Computed values

LaYTaNbO$_8$ [P2, #3] | GGA-PBE | m$_h$* (harmonic average over directions): 1.875 m_e
Ga4AlP5 [Imm2], -3.6% biaxial strain in the (001) plane, other dimensions held | revPBE+D3(BJ) | m$_h$* (harmonic average over directions): 0.256 m_e
LiScAs$_2$O$_7$ [C2, #5] | GGA-PBEsol | m$_h$* (harmonic average over directions): 3.711 m_e
AuHO [Aem2], -0.8% biaxial strain in the (100) plane | r2SCAN+D3(BJ) | m$_h$* (harmonic average over directions): 0.409 m_e | energy relative to the unstrained structure: 0.483 meV/atom | mean in-plane stress σ$_∥$ (positive = tensile): -0.565 GPa
AlBN$_2$ [R3m, #160], (0001) in-plane biaxial strain of +2% | GGA-PBEsol (remark: doubtful) | m$_h$* (harmonic average over directions): 0.658 m_e
SiO$_2$ [P6$_2$22, #180], (0001) in-plane biaxial strain of +1.5% | GGA-PBEsol (remark: doubtful) | m$_h$* (harmonic average over directions): 2.441 m_e
CePdSn [F-43m, #216] | r2SCAN+rVV10 (remark: doubtful: the gap is so narrow that the bands may be inverted) | m$_h$* (harmonic average over directions): 0.944 m_e
Y$_3$GeN$_3$O$_2$ [Fmm2, #42], (001) in-plane biaxial strain of -0.75% | r²SCAN | m$_h$* (harmonic average over directions): 0.960 m_e | energy relative to the unstrained structure: 1.676 meV/atom | mean in-plane stress σ$_∥$ (positive = tensile): -2.587 GPa
Sr2ZrHfO6 [Pmm2] | WC (remark: doubtful) | m$_h$* (harmonic average over directions): 1.384 m_e
Pb$_2$HfTiO$_6$ [Pmm2, #25] | GGA-PBEsol (remark: doubtful) | m$_h$* (harmonic average over directions): 0.509 m_e
HfTi$_3$O$_8$ [Cm, #8], (001) in-plane biaxial strain of -2.25% | GGA-PBE | m$_h$* (harmonic average over directions): 1.526 m_e | mean in-plane stress σ$_∥$ (positive = tensile): -5.951 GPa
GeSi13 [R3m] | GGA-PBEsol | m$_h$* (harmonic average over directions): 0.210 m_e
Ca$_2$AlTaO$_6$ [P4/mmm, #123] | rSCAN | m$_h$* (harmonic average over directions): 1.216 m_e
InGaAlP$_3$ [P3m1, #156] | PW91 | m$_h$* (harmonic average over directions): 0.236 m_e
BaSrTi$_2$O$_6$ [I4mm, #107], under +1.5% shear between [001] and [100] | GGA-PBE (remark: doubtful) | m$_h$* (harmonic average over directions): 1.274 m_e
wurtzite MgTe [P63mc], +0.75% biaxial strain in the (0001) plane | GGA-PBE | m$_h$* (harmonic average over directions): 0.407 m_e | energy relative to the unstrained structure: 0.671 meV/atom | mean in-plane stress σ$_∥$ (positive = tensile): 0.434 GPa
Ga$_3$AlAs$_3$Sb [Cm, #8], under uniaxial strain of +1.6% in the [001] direction | r²SCAN | m$_h$* (harmonic average over directions): 0.124 m_e | energy relative to the unstrained structure: 2.084 meV/atom | uniaxial tensile stress (negative in compression): 1.762 GPa
CsKH$_6$SnO$_6$ [R3, #146], (0001) in-plane biaxial strain of +3% | r²SCAN (remark: doubtful) | m$_h$* (harmonic average over directions): 3.511 m_e
spinel MgRh2O4 [Fd-3m], +2% biaxial strain in the (111) plane | GGA-PBEsol (remark: doubtful) | m$_h$* (harmonic average over directions): 4.787 m_e | energy relative to the unstrained structure: 6.664 meV/atom
BN [P6$_3$/mmc, #194] | vdW-DF-C09 (remark: doubtful) | m$_h$* (harmonic average over directions): 1.097 m_e
8H-SiC [P6$_3$mc, #186], (0001) in-plane biaxial strain of -0.75% | GFN1-xTB (tight binding) | m$_h$* (harmonic average over directions): 1.019 m_e | energy relative to the unstrained structure: 1.973 meV/atom | mean in-plane stress σ$_∥$ (positive = tensile): -3.784 GPa; vs lab value: unstrained SiC (4H, P63mc): hole mass = 1 m_e (density-of-states)
ZnAl$_2$O$_4$ spinel [Fd-3m, #227], (001) in-plane biaxial strain of +1.2% | r²SCAN (remark: doubtful) | m$_h$* (harmonic average over directions): 0.943 m_e
Y$_2$S$_2$Se [P-3m1, #164] | PBE+D3(BJ) | m$_h$* (harmonic average over directions): 1.341 m_e
H₂HgSnO₄ [Pmc2₁, #26] | SCAN | m$_h$* (harmonic average over directions): 2.337 m_e